DFT results

1. reaction Cu(acac)2* → Cu(CH3C(O)CHC(CH2)O)(acac)* + H* on Al-terminated θ-CuAl2(001) precovered with 3.8 CH3 per nm², 1.83 nm² cell, acac: acetylacetonate: rev-vdW-DF2 (remark: this method missed its lab check on clean surfaces' barriers; the surface itself rearranges; the search may have missed a lower arrangement of the layer) ETS − E(gas-phase reactant) -3.54 eV
2. amorphous InGaZnO4 of low density (4.75 g/cm³), Zn atom (bonded to 4 O at 1.96 to 2.10 Å), defect-free, quenched sample 2: LAK on r2SCAN geometries (remark: such values missed their lab check; a learned potential made the glass) ⁶⁷Zn quadrupolar coupling constant C_Q -18.3 MHz